{"formula": "cleavage of adsorbed BHOC(CF3)(CHC(CF3)(O)) into surface-bound hexafluoroacetylacetonate and BH on the (111) face of iridium", "case": "hfac: hexafluoroacetylacetonate", "xc": "r2SCAN+rVV10//rev-vdW-DF2", "remark": "not checked against measurements", "reaction energy E_rxn, non-interacting separate adsorbates [eV]": 0.02}